BaCuSi2P3 [No. 11], Pb-on-Si substitution (PbSi), site fraction 1/8 by HSE → theoretical largest gap near EF 1.081 eV, theoretical HOMO-LUMO gap 1.081 eV
BiGaO3 [No. 2], neutral O self-interstitial (O_{i}), 30-site supercell by HSE (remark: doubtful: the cell isn't fully relaxed) → theoretical largest gap near EF 3.022 eV, theoretical HOMO-LUMO gap 3.022 eV